First-principles data

Compound  Space group  Method  Volume [Å³/atom]
Rh4As4SO3  Cm  PBEsol  14.3